Computed values

Within PBEsol+DMFT, CuP<sub>2</sub>MoSe<sub>6</sub> [C2] is found to have a largest lasting moment of a d shell in the paramagnet of 2.699 μB and a largest instantaneous moment of a d shell of 2.973 μB. Within PBEsol+DMFT, TiAg<sub>3</sub> [I4/mmm] is found to have a largest lasting moment of a d shell in the paramagnet of 0.788 μB, a largest instantaneous moment of a d shell of 1.847 μB and a mass enhancement of the quasiparticles of 1.657.